First-principles data

We ran LDA on tetragonal Au2 Co1 Mg3 [P4/mmm, #123] and found that its calculated energy gap is 0.00 eV.

When orthorhombic Gd1 Pd2 Sn3 [Pbcm, #57] is calculated with PBE+U, the calculated k-mesh bandgap (can be wider than the actual bandgap, values under 0.1 eV given as 0) is 0.00 eV.